{"compound": "bare Ir(111)", "system": "Cl atom (bonded to 3 Ir of the surface; one of 2 alike) of the adsorbed product of the step WCl4* → WCl3* + Cl* (earlier: WCl5 dissociates at its bond to Cl), coverage 0.98 per nm²", "method": "r2SCAN ΔSCF on r2SCAN+rVV10 geometries", "remark": "its lab check passed, but had no case like this; the product may have lower forms", "core-level Cl 2p3/2 binding energy (from the Fermi level, calibrated to one measured line) [eV]": 198.59}